Simulation summary

aminated m-HfO2(001) surface with bridging NH2 and bridging OH coverages of 3.8 and 3.8 nm⁻², respectively, C atom (bonded to 3 H and N; one of 8 alike) of intact adsorbed Hf(NMe2)4, coverage 0.95 per nm² by HSE06 ΔSCF on r²SCAN+rVV10 geometries (remark: its lab check passed, but had no case like this; the surface is metastable, as it has a lower form; at best metastable, as a reacted form is lower) → BE(C 1s) relative to E_vac of the surface prior to adsorption (single-line experimental calibration) 289.48 eV
(101)-oriented α-cristobalite SiO2 with a single-silanol surface concentration of 4.9 × 10¹⁴ cm⁻², C atom (in a molecule with no bond to the surface; bonded to 2 H, N and C; one of 2 alike) of intact adsorbed SiH3(NEt2), coverage 0.61 per nm² by HSE06 ΔSCF on r²SCAN+rVV10 geometries (remark: its lab check passed, but had no case like this) → BE(C 1s) relative to E_vac of the surface prior to adsorption (single-line experimental calibration) 291.18 eV
monoclinic ZrO2(001) hydroxylated to 7.5 bridged OH groups/nm², C atom (in C3H9Si; bonded to 3 H and Si; one of 3 alike) of the adsorbed product of the step O-H* + SiMe3(NMe2) → O-SiMe3* + HNMe2, coverage 0.93 per nm² by PBEsol ΔSCF on r²SCAN+rVV10 geometries (remark: its lab check passed, but had no case like this; the product may have lower forms) → BE(C 1s) relative to E_vac of the surface prior to adsorption (single-line experimental calibration) 288.93 eV
Ru(0001), with a full layer of H in fcc hollows, C atom (in a molecule with no bond to the surface; bonded to 2 C and S) of intact adsorbed PhSH, coverage 0.99 per nm² by r²SCAN ΔSCF on r²SCAN+rVV10 geometries (remark: its lab check passed, but had no case like this; a charge-transfer final state, so the main line may lie higher) → C 1s core-level binding energy (CLBE, Fermi-level reference, aligned to one measured peak) 285.08 eV
F-terminated amorphous Al2O3 (7.2 F nm⁻²), C atom (bonded to H, 2 C and Mg; C-C 1.40 to 1.43 Å, C-Mg 2.42 Å) of intact adsorbed MgCp2, coverage 0.90 per nm² by HSE06 ΔSCF on r²SCAN+rVV10 geometries (remark: its lab check passed, but had no case like this; one small patch, and a learned potential made the glass; the surface is metastable, as it has a lower form; partly dissociated, with a bond stretched by over 18%; a bond of the surface opens) → BE(C 1s) relative to E_vac of the surface prior to adsorption (single-line experimental calibration) 290.90 eV